{"formula": "Be2B2O5", "sg": "Cmc2_1, orthorhombic", "xc": "r²SCAN", "density [g/cm³]": 3.09, "cohesive energy [eV/atom]": 6.49}
{"formula": "Rb2SbCl6", "sg": "Fm-3m, cubic", "xc": "HSE06", "computed band gap [eV]": 0.0}
{"formula": "VCrBeB2", "sg": "P42/mnm", "xc": "r²SCAN", "computed band gap [eV]": 0.0}
{"formula": "Li2CuAg2Al", "sg": "I4/mmm", "xc": "r²SCAN", "density [g/cm³]": 6.15, "cohesive energy [eV/atom]": 2.91, "states at Fermi level [per eV per atom]": 0.27}
{"formula": "RaCu4SnSe4", "sg": "Amm2, orthorhombic", "xc": "HSE06", "computed band gap [eV]": 1.2}
{"formula": "Nb4TcSi3", "sg": "I4/mcm", "xc": "r²SCAN", "volume [Å³ per atom]": 15}
{"formula": "vacancy-ordered double perovskite Cs2TeBr6", "xc": "AFQMC on cohesion (against r2SCAN)", "correction by AFQMC to the cohesive energy [eV per atom]": 0.07}
{"formula": "orthorhombic TiNiSi", "sg": "Pnma, orthorhombic", "xc": "r²SCAN", "net moment [μB per atom]": 0.0}
{"formula": "Rb2Tl2Al3F13", "sg": "P21/m", "xc": "r2SCAN+rVV10", "bulk modulus [GPa]": 31}
{"formula": "LiNiPtO4", "sg": "Imma", "xc": "r2SCAN+U", "remark": "the magnetic order is undecided", "largest atomic moment [μB]": 1.10, "magnetisation [T]": 0.00, "lead of parallel spins over the best other order [meV per magnetic atom]": -0.5}
{"formula": "AgV2Se4", "sg": "I4_1/amd, tetragonal", "xc": "r2SCAN+rVV10", "density [g/cm³]": 5.78, "energy above competing phases [meV/atom]": 61, "cohesive energy [eV/atom]": 4.11, "states at Fermi level [per eV per atom]": 0.50}
{"formula": "Cu2TcBr6", "sg": "R-3, rhombohedral", "xc": "r²SCAN", "magnetisation μ0M in r2SCAN [T]": 0.00}
{"formula": "V2FeB2H", "sg": "P4/mbm", "xc": "r²SCAN", "volume [Å³ per atom]": 8}
{"formula": "Be6B2Se9", "sg": "P31m, trigonal", "xc": "r²SCAN", "net moment [μB per atom]": 0.0}
{"formula": "BiSnBr2", "sg": "P21/m", "xc": "r2SCAN+rVV10", "net moment [μB per atom]": 0.0}
{"formula": "layered LiCrO2", "sg": "R-3m, rhombohedral", "case": "element: Li", "xc": "r2SCAN+U", "computed band gap with all the Li removed [eV]": 0.00}